## Sn3Se4 (C2/m)
DFT-PBEsol results
volume: 27.3 Å³ per atom

## AlHfNbO6 (P42nm), neutral Nb antisite on the Hf site (NbHf), relative to the pure elements, supercell of 36 atoms
hybrid DFT (HSE06) results
remark: doubtful: two programs disagree under PBEsol
formation energy: 2.76 eV